DFT results

Compound; Space group; Case; Functional; Remark; ¹¹⁵In isotropic hyperfine constant [MHz]; Axial component of the ¹¹⁵In hyperfine tensor, (A∥ − a_iso)/2 [MHz]
bixbyite In2O3; Ia-3; nitrogen incorporated on the oxygen sublattice neighboring zinc incorporated on the indium sublattice, charge +3, spin 1/2, on the In site with 6 O at a mean 2.19 Å, about C1 symmetry, nucleus: In with 5 O at 2.07 to 2.17 Å, 3.69 Å from the atom with the most spin; r2SCAN on HSE06 geometries; the isotropic part lacks core polarization; -6.18; 0.43